Simulation summary

## Sr$_3$Cr$_2$S$_6$ (space group R$\bar{3}$c)
r²SCAN results
largest atomic moment: 2.77 μB
magnetisation: 0.00 T
lead of parallel spins over the best other order: -31 meV per magnetic atom

## NaYMnWO$_6$ (space group P2$_1$)
r2SCAN+U results
largest atomic moment: 4.16 μB
magnetisation: 0.00 T
lead of parallel spins over the best other order: -4 meV per magnetic atom

## CoRu4Si (space group P4/mmm)
r²SCAN results
largest atomic moment: 1.99 μB
magnetisation: 0.00 T
size of the spin polarisation at Fermi level: 0.00 %
lead of parallel spins over the best other order: -21 meV per magnetic atom

## double perovskite Sr$_2$GdRuO$_6$
r²SCAN results
largest atomic moment: 6.82 μB
magnetisation: 0.00 T
lead of parallel spins over the best other order: -36 meV per magnetic atom